Computed values

[TASK] substitutional carbon (C_O) near the interface in an amorphous HfO₂-on-InGaZnO₄ stack, both layers amorphous, 0.9 Å deep in a-InGaZnO₄, measured from interface 1 (remark: one site in one model; shallow levels aren't counted; includes a wider rearrangement of the stack; its depth differs with its charge): preferred charge state for a Fermi level at the valence band top of amorphous InGaZnO₄ = 6 e, thermodynamically stable charge state for E_F at the a-InGaZnO₄ CBM = 4 e
[HISS] C replacing O, plus added F, near the interface of an amorphous Al₂O₃ layer on amorphous InGaZnO₄, 1.2 Å deep in a-InGaZnO₄, measured from interface 1 (remark: one site in one model; shallow levels aren't counted; a nearby site is lower; a lower state of another sort isn't counted; includes a wider rearrangement of the stack; its depth differs with its charge): preferred charge state for a Fermi level at the valence band top of amorphous InGaZnO₄ = 5 e, thermodynamically stable charge state for E_F at the a-InGaZnO₄ CBM = 3 e
[DFT (r2SCAN)] substitutional zinc (Zn_Si) near the interface in an amorphous SiO₂-on-InGaZnO₄ stack, both layers amorphous, d = 0.8 Å from interface 2 into a-SiO₂, local coordination 4 × O (remark: one site in one model; shallow levels aren't counted; includes a wider rearrangement of the stack): preferred charge state for a Fermi level at the valence band top of amorphous InGaZnO₄ = 0.00 e, thermodynamically stable charge state for E_F at the a-InGaZnO₄ CBM = -2 e